r²SCAN gives MgCdZn2Te4 in I-42m an electronic permittivity by r2SCAN of 6.92.